First-principles data

aqueous [Hg(C2H3O2)(OH)(H2O)2], distorted seesaw, singlet, ligand bound by 1 carboxyl O; ligand, in any protonation state: acetate
functional: ωB97M-V/SMD//B3LYP-D4 with no outer waters
IAO partial charge of Hg: 1.35 e
ligand IAO charge, acetate: -0.72 e
hydroxo ligand charge q(OH) from IAO population analysis: -0.66 e
average IAO charge per water ligand: 0.02 e
IAO charge on the most positive H: 0.419 e